* initially bare TiN(100), then modified (N replaced by 2 O: 1.4 per nm²), recoil ejection of TiO from the surface, kick along the outward normal to the group TiO as a whole with ligands that it shared with its neighbours, which has 4 Ti-N and 4 O-Ti bonds to the surface and whose Ti lies 2.24 Å below the highest atom, 0.71 nm² cell at 0 K, one trajectory after a recoil of 12.45 eV: r2SCAN molecular dynamics kinetic energy of the TiO centre-of-mass motion normal to the surface after 8.82 fs 10.81 eV, kinetic energy of the TiO centre-of-mass motion normal to the surface after 18.4 fs 8.44 eV, kinetic energy of the TiO centre-of-mass motion normal to the surface after 29.06 fs 5.63 eV, kinetic energy of the TiO centre-of-mass motion normal to the surface after 42.02 fs 3.49 eV, kinetic energy of the TiO centre-of-mass motion normal to the surface after 60.04 fs 2.28 eV, kinetic energy of the TiO centre-of-mass motion normal to the surface after 82.49 fs 1.23 eV